PBEsol predicts that Sm3SbO3 [C2/m] has a Hubbard-I f-to-conduction-band excitation energy of 6.4 eV.
PBEsol gives EuPd$_2$Si$_2$ [I4/mmm] a Hubbard-I f-to-conduction-band excitation energy of 6.6 eV.
PBEsol predicts that Cs3PrO3 [C2/m] has a Hubbard-I f-to-conduction-band excitation energy of 3.7 eV.
PBEsol predicts that KEuAsSe$_3$ [P2$_1$/c] has a Hubbard-I f-to-conduction-band excitation energy of 1.8 eV.
PBEsol gives DyMg4O(BO3)3 [Cm] a Hubbard-I f-to-conduction-band excitation energy of 5.6 eV.
PBEsol predicts that LiSmCu$_2$P$_2$ [P-3m1] has a Hubbard-I f-to-conduction-band excitation energy of 5.8 eV.
PBEsol predicts that NaTmTe$_2$ [R-3m] has a Hubbard-I f-to-conduction-band excitation energy of 6.1 eV.
PBEsol predicts that Sm$_2$MgPdO$_6$ [P2$_1$/c] has a Hubbard-I f-to-conduction-band excitation energy of 6.4 eV.